- Na3In(PO4)2 [No. 12]: DFT-r2SCAN electron polaron coupling constant α 3.91, e⁻ polaron binding energy 183 meV, conduction-band polaron mass 1.3 m_e, Fröhlich polaron coupling constant for holes 7.98, average ħω_LO 44 meV
- HfW2O8 [P-3m1]: r²SCAN+rVV10 and r²SCAN electron polaron coupling constant α 2.51, e⁻ polaron binding energy 173 meV, conduction-band polaron mass 1.7 m_e, Fröhlich polaron coupling constant for holes 4.93, Eb (hole polaron) 354 meV, average ħω_LO 67 meV